DFT results

B3LYP-D4/C-PCM with 12 explicit outer waters run on [NbO(C₂HO₄)(C₂O₄)(H₂O)₂] in water, pentagonal bipyramidal, singlet, ligand bound by 4 carboxyl O, protonated at carboxyl O; ligand, in any protonation state: oxalate finished: mean bond length from Nb to the ligand's carboxyl O = 2.179 Å, mean bond length from Nb to oxo = 1.724 Å, mean bond length from Nb to water = 2.144 Å, number of hydrogen bonds donated to the outer waters = 5, number of hydrogen bonds accepted from the outer waters = 6